r2SCAN+SOC run on Bi₂SbZr₃ (Cmcm) (remark: doubtful: it includes the strain energy of another functional's geometry) finished: E_form = -0.59 eV per atom
DFT-PBEsol run on AgLuS₂ (I4₁md), under 3 GPa pressure finished: harmonic average of the effective mass of holes over crystal directions = 0.484 mₑ
hybrid DFT (HSE06) run on Ge₅SSe₂Te₂ (R3̄m), under 4 GPa pressure (remark: doubtful: the k-points may have missed a band edge, or a crossing of bands) finished: theoretical Eg = 0.23 eV
MS2 run on Ru (Im-3m) finished: DOS near EF (about ±0.2 eV) = 1.806 states/eV per atom, mean magnitude of the group velocity on the Fermi surface = 3.928 10⁵ m/s, E − E_fcc = 544.4 meV/atom